MgCdZn2S4 (P3m1, No. 156) (+1% biaxial strain parallel to (0001)) was studied in SevenNet-0 (machine-learned potential), where its strain energy Es equals 1.432 meV atom⁻¹ and its average in-plane stress (tensile positive) equals 1.015 GPa. Sr2HfTiO6 (Pmm2) (-1.5% biaxial strain in the (100) plane) was studied in PBEsol, where its strain energy Es equals 6.774 meV atom⁻¹ and its average in-plane stress (tensile positive) equals -5.597 GPa.